ordered InBr$_{0.6}$Cl$_{0.4}$ in C2/m | r²SCAN+rVV10 | ΔE$_{f}$ -0.79 eV per atom
CsRb2MnO4 in I-42m | r²SCAN+U | ΔE$_{f}$ -1.74 eV per atom
La$_{8}$Co$_{2}$Rh$_{3}$ in C2/m | DFT-r2SCAN | ΔE$_{f}$ -0.36 eV per atom
ordered Rb$_{1.5}$Li$_{1.5}$Sb in R$\bar{3}$m | r²SCAN+rVV10 | ΔE$_{f}$ -0.60 eV per atom
Ba2Sr3Bi3 in P63/mcm | r²SCAN+rVV10 | ΔE$_{f}$ -1.10 eV per atom
Ba$_{2}$YTe$_{3}$ in C2/m | r²SCAN+rVV10 | ΔE$_{f}$ -1.89 eV per atom
Y3Pd4Ge4 in Immm | DFT-r2SCAN | ΔE$_{f}$ -0.96 eV per atom
La2CuAg3 in Fmmm | DFT-r2SCAN | ΔE$_{f}$ -0.25 eV per atom